Simulation summary

Ge dangling bond with three Ge back-bonds in the near-interface region of Ge(001) covered by GeO$_{2}$, 1.5 Å into the Ge from interface 2, total charge 0, reaction: Ge• + HF → Ge-F + H | DFT (r2SCAN) (remark: one path at one site in one model; the released atom ends up bonded, not free; not checked against measurements) | energy change from the isolated neutral dangling bond and gaseous HF to the final state: 0.45 eV | total-energy change from separated reactants to separated products: 1.71 eV
Si dangling-bond trap with three C back-bonds near the nitridated SiO$_{2}$/4H-SiC interface on the polar faces, 0.7 Å into the 4H-SiC from interface 1, the Si face, (0001), of 4H-SiC against nitrided SiO2, total charge 0, reaction: Si• + HF → Si-F + H | r2SCAN+rVV10 (remark: one path at one site in one model; the products have a lower arrangement; not checked against measurements) | energy change from the isolated neutral dangling bond and gaseous HF to the final state: -0.31 eV